When Li5SbO5 (C2/m) is calculated with r2SCAN+rVV10, the energy of formation is -2.07 eV per atom. When CsKLi12S7 (cesium potassium lithium sulfide) (P-6) is calculated with r2SCAN, the density is 2.23 g/cm³, the energy above competing phases is 44 meV/atom and the cohesive energy is 3.40 eV/atom.